Simulation summary

We ran MACE-MPA-0 (machine-learned potential) on MgPt6Si in P4/mmm and found that its lowest optical phonon frequency at Γ (imaginary shown as negative) is -85.48 1/cm.

We ran SevenNet-l3i5 (machine-learned potential) on Cd3SeC3 in P-6m2 and found that its lowest optical phonon frequency at Γ (imaginary shown as negative) is -137.8 1/cm.

We ran DFT-PBEsol on La8AgAuAl2 in I4/mmm (+1.5% shear strain between [100] and [001]) and found that its lowest optical phonon frequency at Γ (imaginary shown as negative) is 37.52 1/cm.

We ran PET-OMAD-S (machine-learned potential) on Al6P2AsSb3 in P3m1 and found that its lowest optical phonon frequency at Γ (imaginary shown as negative) is 35.48 1/cm.